Simulation summary

| Compound | Case | Method | Remark | O 1s BE (vs. E_vac of the adsorbate-free surface, one-point calibration to experiment) [eV] | O 1s CLS relative to the substrate component [eV] |
|---|---|---|---|---|---|
| aminated monoclinic HfO2(001) (bridging NH2: 3.8 nm⁻², bridging OH: 3.8 nm⁻²) | O atom (bonded to O, and to N of the surface) of intact adsorbed O3, 0.95 nm⁻² coverage | HSE06 ΔSCF on r²SCAN+rVV10 geometries | its lab check passed, but had no case like this; the surface is metastable, as it has a lower form; at best metastable, as a reacted form is lower; a bond of the surface opens; less sure, as electrons probably drifted into a level that the hole pulls down | 538.63 | 3.93 |